Calculated properties

## rutile tin(IV) oxide (P4_2/mnm, #136), Sn-site Cd, charge 0, spin 1, about D2h symmetry, nucleus: Sn with 6 O at 2.06 to 2.07 Å, 4.21 Å from the atom with the most spin, mean of 8 alike
HSE06 results
remark: the isotropic part lacks core polarization
isotropic ¹¹⁹Sn hyperfine coupling a: 11.2 MHz
axial ¹¹⁹Sn hyperfine coupling b (A∥ = a + 2b): -0.23 MHz